Calculated properties

## amorphous InGaZnO₄ with a low mass density of 5.53 g cm⁻³, In atom (bonded to 5 O; to 6 O without the defect; 2.41 Å from the defect) at an O vacancy (charge 0; the missing O was bonded to 3 In and 1 Ga; nearest metals In at 1.7 Å, Ga at 1.8 Å, In at 2.4 Å, In at 2.6 Å and Zn at 3.3 Å)
HSE06 on r2SCAN geometries results
remark: such values missed their lab check, which had only other elements; a learned potential made the glass
¹¹⁵In quadrupolar coupling constant C_Q: -212 MHz

## amorphous In-Ga-Zn oxide (In:Ga:Zn = 1:1:2), In atom (bonded to 5 O at 2.08 to 2.13 Å), defect-free, quenched sample 2
r2SCAN results
remark: such values missed their lab check, which had only other elements; a learned potential made the glass
¹¹⁵In quadrupolar coupling constant C_Q: 289 MHz
quadrupole asymmetry parameter η: 0.28

## amorphous In-Ga-Zn oxide (In:Ga:Zn = 4:2:3), In atom (bonded to 5 O; 2.38 Å from the defect) at an O vacancy (charge +2; the missing O was bonded to 3 In; nearest metals In at 2.3 Å, In at 2.4 Å, In at 2.7 Å, Ga at 3.0 Å and Zn at 3.1 Å)
r2SCAN results
remark: such values missed their lab check, which had only other elements; a learned potential made the glass; includes a lasting rearrangement of the glass
¹¹⁵In quadrupolar coupling constant C_Q: 254 MHz
quadrupole asymmetry parameter η: 0.36

## amorphous In-Ga-Zn-O (In:Ga:Zn = 2:1:1), In atom (bonded to 5 O at 2.07 to 2.20 Å), defect-free, melt-quenched sample 5
r2SCAN with semicore states results
remark: such values missed their lab check, which had only other elements; a learned potential made the glass
¹¹⁵In quadrupolar coupling constant C_Q: 188 MHz

## amorphous InGaO_x (In/Ga = 3/1), In atom (bonded to 5 O at 2.05 to 2.23 Å), defect-free, melt-quenched sample 3
r2SCAN results
remark: such values missed their lab check, which had only other elements; a learned potential made the glass
¹¹⁵In quadrupolar coupling constant C_Q: 171 MHz
quadrupole asymmetry parameter η: 0.76

## amorphous In-Ga-Zn-O (In:Ga:Zn = 5:1:3), In atom (with a share of the trapped electrons; neighbours O at 2.22, 2.27, 2.29, 2.31 and 2.31 Å; nearest metal Zn at 2.68 Å; 4.77 Å from the defect) at interstitial H (charge -1; as a hydroxyl; nearest metals Zn at 2.4 Å, Zn at 2.4 Å, In at 2.7 Å, In at 2.7 Å and Ga at 2.7 Å)
HSE06 on r2SCAN geometries results
remark: such values missed their lab check, which had only other elements; a learned potential made the glass; it may ionize in a larger cell; metals trap two of the electrons, and in HSE06 such forms are almost never as stable as charge +1
¹¹⁵In quadrupolar coupling constant C_Q: 240 MHz
quadrupole asymmetry parameter η: 0.78

## amorphous In-Ga-Zn-O (In:Ga:Zn = 10:1:1), In atom (bonded to 6 O at 2.08 to 2.63 Å), defect-free, melt-quenched sample 2
r2SCAN with semicore states results
remark: such values missed their lab check, which had only other elements; a learned potential made the glass
¹¹⁵In quadrupolar coupling constant C_Q: -219 MHz

## amorphous In-Ga-Zn-O (In:Ga:Zn = 3:1:2), In atom (bonded to 6 O; 3.65 Å from the defect) at an O vacancy holding two H (charge 0; as two H on metals; the missing O was bonded to 1 In, 1 Ga and 2 Zn; nearest metals Zn at 1.9 Å, Ga at 1.9 Å, Zn at 2.2 Å, In at 2.8 Å and Ga at 3.4 Å)
r2SCAN results
remark: such values missed their lab check, which had only other elements; a learned potential made the glass
¹¹⁵In quadrupolar coupling constant C_Q: -289 MHz
quadrupole asymmetry parameter η: 0.84